DFT results

According to LDA, LuBiTi2O6 [P4/mmm] (external pressure of 4 GPa) has a V/N of 11.2 A^3/atom.